Simulation summary

Compound, Symmetry, Case, Method, Remark, Result
single adatom of Co on Ta(110) with one quarter of its top-layer sites taken by Bi, -, -, r²SCAN+rVV10, "this method missed its lab check on metal adatoms; the adatom is metastable, as it's lower once it enters or rearranges the surface; probably depends on the cell's size; functionals disagree on its spin; the added element's arrangement is assumed", adsorption energy referenced to the isolated gas-phase atom (negative if bound) -4.095 eV
H-covered 4H-SiC(0001) with one adatom bound to each topmost Si, -, "etch step (*C)3Si(OH) + H2O(g) → (*C)2Si(OH)2 + *CH (H2O breaking the Si-C back bond), 0.98 nm² cell", r²SCAN+rVV10, on the hexagonally stacked one of this polytype's two terraces; charges from the smooth valence density, "net Bader charge on the atoms originating from the gas at the transition state -0.23 e; combined Bader charge of the atoms originally in the gas phase, with the products still adsorbed -0.89 e"
WSi2, -, "step running along the [1-11] direction on the (110) facet, C11b structure, unreconstructed, one layer high, from the vicinal (4 3 -1) surface with terraces 13.7 Å wide, third lowest-energy edge termination in PBEsol at midway chemical potentials, whose least coordinated atom is W with 5 neighbours, with 1 fewer Si atom per period than the crystal and its terraces would have", r²SCAN+rVV10 on rescaled PBEsol geometries, this method missed its lab check, step energy per repeat unit at the midpoint of the pure-element chemical potential limits 1877 meV; step line energy at the midpoint of the chemical potential range bounded by the pure elements 416.1 meV/Å; step formation energy per period in the W-rich limit (μ_W of pure W) 1631 meV; step formation energy per period in the Si-rich limit (μ_Si of pure Si) 2124 meV
clean Co(0001) surface, -, "surface Co atom (bonded to H and 9 Co, and to C of the adsorbate; level with the adsorbate-free surface's top heavy atom; one of 2 alike) beside intact adsorbed (benzene)(1,3-cyclohexadiene)ruthenium, coverage 1.19 per nm²", RPBE ΔSCF on r²SCAN+rVV10 geometries, "its lab check passed, but had no case like this; partly dissociated, with a bond stretched by over 18%; about the mean of a spin-split line", cobalt 2p3/2 core-electron binding energy shift (ΔCEBE) from the same level in the substrate -0.10 eV
V_N–S pair near the SiO2/GaN heterointerface on the polar faces, -, "1.3 Å into the GaN from interface 1, the Ga face, (0001), of GaN against SiO2", HISS, one site in one model; the same calculation in HSE06 missed its lab check, "E(0/-1) − E_V, with E_V of GaN 3.77 eV"
wurtzite GaN, "P63mc, #186", "(Ge_Ga + Li_Ga) complex, charge +1, spin 1, about C1 symmetry", HSE, -, sum of Ga atomic spin populations -0.04 electrons; sum of Ge atomic spin populations 0.00 electrons; sum of Li atomic spin populations 0.07 electrons; sum of N atomic spin populations 1.97 electrons
α-cristobalite SiO2(101) with 4.9 single silanols per nm², -, "loss peak (mostly the O-H stretch of OH bonded to Si) in the infrared difference spectrum (after less before, reacting groups only, field normal to the surface, 20 cm-1 line width) of the step La-O-H* + HfCl4 → La-O-HfCl3* + HCl (earlier: LaCp3 binds at O-H and loses Cp as CpH, then H2O replaces the grafted group's Cp with OH, releasing CpH (twice)), 1.6 nm² cell", r²SCAN+rVV10, "not checked against measurements; other bonds also changed, which the equation doesn't show; the product may have lower forms", "IR int. loss (normalized per cell, height-matched single line) 45 km/mol"
amorphous Ga-Zn mixed oxide with a molar Ga-to-Zn ratio of 2:1, -, "O atom (bonded to 2 Ga and 1 Zn; 2.94 Å from the defect) at an O vacancy (charge 0; the missing O was bonded to 2 Ga and 1 Zn; nearest metals Ga at 1.2 Å, Ga at 1.5 Å, Zn at 2.7 Å, Ga at 3.5 Å and Zn at 3.6 Å)", LAK on r²SCAN geometries, such values missed their lab check; a learned potential made the glass; includes a lasting rearrangement of the glass, ¹⁷O quadrupolar coupling constant C_Q 4.96 MHz
solid Er(iPr-guan)3, -, "molecular crystal, space group P-1, 2 formula units per primitive cell", rev-vdW-DF2, "this method missed its lab check on differences between like compounds; melting and decomposition are ignored; this method overstates metal-organics' vapor pressures, on average over tenfold; this functional's sublimation energies depend on the pseudopotentials", decadic logarithm of the saturation pressure p_sat in Pa at 25 °C -7.4; decadic logarithm of the saturation pressure p_sat in Pa at 150 °C 0.2; decadic logarithm of the saturation pressure p_sat in Pa at 200 °C 2.1; decadic logarithm of the saturation pressure p_sat in Pa at 250 °C 3.6; sublimation temperature at 1 Torr vapor pressure 475 K
crystalline SnF4, I4/mmm, etch reaction SnF4(s) + 2 NMe3(g) → SnF4(NMe3)2(g), ωB97M-V//r²SCAN+rVV10, only r2SCAN+rVV10 has a lab check's verdict, total reaction energy per atom removed -0.97 eV
gas-phase ligand exchange Rh(hfac)(CO)2 + Si2H6 → RhH(CO)2 + CF3C(O)CHC(CF3)OSiH2SiH3, -, hfac: hexafluoroacetylacetonate, PW6B95-D3(BJ)//ωB97X-D3(BJ), not checked against measurements, 298 K reaction enthalpy 115.8 kJ mol⁻¹
amorphous Al2O3 on amorphous InGaZnO4, -, O atom (bonded to 3 Al at 1.79 to 1.82 Å; 4.4 Å from the defect's centre; 0.8 Å into the amorphous Al2O3 from the interface) at an O vacancy (charge 0; 5.1 Å into the amorphous Al2O3 from the interface) in a stack, HSE06 ΔSCF, atoms' shifts narrowly missed their lab check; one small model of the interface, O 1s core-level shift with respect to the mean binding energy in the interior of a-Al2O3 without the defect 0.10 eV
GaP, "F-43m, #216", "substitutional C solute on the Ga site at a coherent (111) twin boundary, a rotation twin, charge +1", r²SCAN (VASP), -, "carbon Bader net charge at the nearest site to the fault plane -1.0 e; distance from C on the site closest to the fault plane to its nearest P neighbor 1.988 angstrom; off-center displacement of C at the site closest to the fault plane 0.02 angstrom; net atomic charge of C from Bader analysis, far from the fault -1.0 e; distance from C to its nearest P neighbor in the bulk-like region far from the fault 1.985 angstrom; off-center displacement of C far from the fault 0.01 angstrom"
gaseous SnCpMe3, -, name: (cyclopentadienyl)trimethyltin, binary-encounter-Bethe (BEB) theory on G0W0 levels//ωB97X-D3(BJ), not checked against measurements, electron-impact total ionization cross section (TICS) at 70 eV 26.8 Å²; electron-impact total ionization cross section (TICS) at 100 eV 25.5 Å²; electron-impact total ionization cross section (TICS) at 200 eV 19.7 Å²; electron-impact total ionization cross section (TICS) at 500 eV 11.3 Å²; electron-impact total ionization cross section (TICS) at 1000 eV 6.76 Å²
cubic CeO2, -, "Sc_Ce, net spin 2 μB at charge +1 and 1 μB at charge 0", DD-r²SCAN, the same atoms are lower as another defect; the host itself traps this carrier about as well, trap level E_t − E_v (1+/0) 0.85 eV; trap depth E_c − E_t (1+/0) 2.74 eV
non-crystalline Al2O3 layer over a non-crystalline In3GaZn2O8 underlayer, -, In atom (bonded to 5 O at 2.00 to 2.36 Å; 2.2 Å from the defect's centre; 0.2 Å into the amorphous Al2O3 from the interface) at an O vacancy (charge +2; 1.1 Å into the amorphous In3GaZn2O8 from the interface) in a stack, HSE06 ΔSCF, atoms' shifts narrowly missed their lab check; one small model of the interface; includes a wider rearrangement of the stack; includes this model's interface dipole, In 3d core-level shift with respect to the mean binding energy in the interior of a-In3GaZn2O8 without the defect 1.05 eV
excess Rh atom in non-crystalline Ga2O3, -, "charge -1, Fermi level at mid-gap, mean over cells' lowest sites", HSE06 on r²SCAN geometries, not checked against measurements; a learned potential made the glass; charge or spin leaves the guest in some cells; an electronic state is unsure, E_sol vs. isolated Rh atom -0.65 eV
amorphous InGaZnO_x (In/Ga/Zn molar ratio 3/1/2), -, "In atom (bonded to 5 O and 1 H; to 5 O without the defect; 1.96 Å from the defect) at an O vacancy holding one H (charge -1; as H on metal; the missing O was bonded to 1 In and 2 Zn; nearest metals Zn at 1.8 Å, In at 1.9 Å, Zn at 1.9 Å, In at 3.1 Å and Ga at 3.5 Å)", HSE06 on r²SCAN geometries, "such values missed their lab check, which had only other elements; a learned potential made the glass; it may ionize in a larger cell; metals trap two of the electrons, and in HSE06 such forms are almost never as stable as charge +1", nuclear quadrupole interaction constant C_Q(¹¹⁵In) 135 MHz
reactant complex of the gas-phase protolysis Sc(N(CH3)2)3 + N2H4 → Sc(N(CH3)2)2(NH2NH) + HN(CH3)2, -, singlet, ωB97X-D3(BJ), -, "entropy minus the summed entropies of the isolated reactants, all at 1 bar and 298 K -154.6 J/(mol K); Hirshfeld charge of the first reactant fragment -0.24 e"
surface step Co(Me-amd)* → Co* + Me-amd* on the mixed Co/Si-terminated CoSi2(110) surface, -, "Me-amd: N,N'-dimethylacetamidinate", r²SCAN+rVV10//rev-vdW-DF2, the same calculation in rev-vdW-DF2 missed its lab check, E_a from the adsorbed reactant 0.48 eV
breakdown of IrCl(CO)3* into IrCl(CO)2* and CO* on an Ir(111) surface carrying a preadsorbed Si layer of 7.8 atoms per nm², -, 1.03 nm² cell, RPBE//rev-vdW-DF2, "the barrier may be far too high, as the path may not begin at the reactant's lowest pose; only an estimate, as no saddle converged", "E_TS − E(gas-phase reactant) -0.30 eV; ΔE_a,app (covered − clean), with gas-phase reference states 1.23 eV"
oxidation of the Ge–Ge bond in the germanium cluster model GeH2(GeH3)–GeH3 by peracetic acid in aqueous solution, -, "3 further explicit waters, etchant at 1 mol/L, one-step oxidation", ωB97M-V/C-PCM//B3LYP-D4, "this method missed its lab check; probably too high, as this functional overestimates saddles with a long O-O bond", "ΔG_TS relative to separated reactants, 2 Ge-O bond formations, Ge-Ge scission, O-O scission and H transfer, 25 °C 161.0 kJ mol⁻¹"
Si3N4/Si(001) stack, -, "Si atom (bonded to 1 N at 1.63 Å, 1 H at 1.83 Å and 2 Si at 2.41 to 2.48 Å; bonded to the added H; 0.6 Å into the Si from the interface) at interstitial H (charge +1; 2.2 Å into the Si from the interface) in a stack", HSE, one small model of the interface, ground-state Si partial charge from intrinsic atomic orbitals 0.62 e
bare (0001) surface of α-Al2O3, -, "Al atom (bonded to C and 2 Cl, and to 3 O of the surface) of intact adsorbed AlMeCl2, coverage 0.73 per nm²", r²SCAN ΔSCF on r²SCAN+rVV10 geometries, "its lab check passed, but had no case like this; its calibration, in a metal, may not carry over", "Al 2p3/2 BE (vs. E_vac of the adsorbate-free surface, one-point calibration to experiment) 80.34 eV"